compound  symmetry  case  experimental value  method  calculated band gap [eV]
half-Heusler IrZrAs  F-43m  -  -  DFT-HSE06  1.1
Y-Ni-Al-Ga compound YNiAlGa  Cmc21  -  -  HISS  0.0
ordered Hf0.5Zr0.5Cl2  Pm  -  -  DD-PBE0  1.3
MoSi2-type AlAu2  -  (100) surface plane, film 8.3 angstroms in thickness  bulk AlAu2 (phase not stated): band gap = 0 eV (metallic, no gap)  DFT-HSE06  0.0